Computed values

| Formula | Space group | System | Theory | Remark | Result |
|---|---|---|---|---|---|
| orthorhombic Pd₂GeSi(010) surface | No. 26 | film thickness 12.6 Å | optB86b-vdW | doubtful: it includes the strain energy of another functional's geometry | surface formation energy 1.74 J/m2 |
| orthorhombic NbMo₃S₈ | No. 25 | vanadium substituting for Mo (site 1 of 3), substituted fraction x = 1/6 | revTPSS | doubtful | DOS within ~0.4 eV of EF 0.352 states/eV per atom |